formula & case & method & remark & ¹¹⁵In nuclear quadrupole coupling constant (C_Q) [MHz] \\
\hline
amorphous mixed oxide of indium, gallium and zinc in the atomic proportions 3:2:1 & In atom (bonded to 6 O at 2.06 to 2.41 Å), pristine, quenched model 8 & HSE06 on r2SCAN geometries & such values missed their lab check, which had only other elements; a learned potential made the glass & -264 \\